With r2SCAN, we obtain for the (101) surface of Y5NiS4 (space group C2/m) (remark: on (101), next to Ni and Y) an E_ads(dissociated NH3, adjacent fragments, r2SCAN) of -2.12 eV.

With r2SCAN, we obtain for the (010) face of Sc5AsS4 (space group Immm) (remark: on (010), next to Sc) an E_ads(dissociated NH3, adjacent fragments, r2SCAN) of -0.10 eV.

Calculations on the (103) face of ZrMoMn (space group Imma) with r2SCAN (remark: on (103), N next to Mn and Zr, H to Mo and Zr) yield an E_ads(dissociated NH3, adjacent fragments, r2SCAN) of -2.30 eV.

Calculations on the (0001) face of ScNi3Ga2 (space group P6_3/mmc) with r2SCAN (remark: on (0001), N next to Ga and Ni, H to Ni) yield an E_ads(dissociated NH3, adjacent fragments, r2SCAN) of -0.70 eV.

With r2SCAN, we obtain for the (130) face of ZnSc6S4 (space group Cmcm) (remark: on (130), N next to Sc, H to Sc and Zn) an E_ads(dissociated NH3, adjacent fragments, r2SCAN) of -2.32 eV.

Calculations on the (10-17) face of CaMg4Sn2 (space group R-3m) with r2SCAN (remark: on (10−17), N next to Mg, H to Sn) yield an E_ads(dissociated NH3, adjacent fragments, r2SCAN) of -1.04 eV.

Calculations on the (110) surface of Heusler Ni2ZrIn (space group Fm-3m) with r2SCAN (remark: on (110), next to Ni and Zr) yield an E_ads(dissociated NH3, adjacent fragments, r2SCAN) of -2.08 eV.

Calculations on the (100) surface of Sc3ZrO (space group P4/mmm) with r2SCAN (remark: on the ScZr side of (100), next to Sc and Zr) yield an E_ads(dissociated NH3, adjacent fragments, r2SCAN) of -2.66 eV.

With r2SCAN, we obtain for the (201) face of ScCoSi (space group Pnma) (remark: on (201), N next to Sc, H to Co and Sc) an E_ads(dissociated NH3, adjacent fragments, r2SCAN) of -2.73 eV.

Calculations on the (11-20) surface of SrCu (space group P63/mmc) with r2SCAN (remark: on (11−20), N next to Sr, H to Cu) yield an E_ads(dissociated NH3, adjacent fragments, r2SCAN) of -1.37 eV.

Calculations on the (011) face of Li4Pr3Sn4 (space group Immm) with r2SCAN (remark: on (011), N next to Li and Pr, H to Pr and Sn) yield an E_ads(dissociated NH3, adjacent fragments, r2SCAN) of -0.82 eV.

Calculations on the (310) face of cubic perovskite potassium nickel trifluoride with r2SCAN (remark: on (310), N next to Ni, H to F) yield an E_ads(dissociated NH3, adjacent fragments, r2SCAN) of 0.44 eV.

Calculations on the (001) face of ZrInAl (space group I4_1/amd) with r2SCAN (remark: on (001), next to In and Zr) yield an E_ads(dissociated NH3, adjacent fragments, r2SCAN) of -0.13 eV.

With r2SCAN, we obtain for the (110) face of Hf2ZrAs (space group P4_2/n) (remark: on (110), next to Hf and Zr) an E_ads(dissociated NH3, adjacent fragments, r2SCAN) of -3.04 eV.

Calculations on the (111) face of ZrZn2In (space group P4/mmm) with r2SCAN (remark: on (111), next to Zn and Zr) yield an E_ads(dissociated NH3, adjacent fragments, r2SCAN) of -1.22 eV.

With r2SCAN, we obtain for the (110) face of LaZn3In (space group Cmme) (remark: on (110), next to La and Zn) an E_ads(dissociated NH3, adjacent fragments, r2SCAN) of -0.94 eV.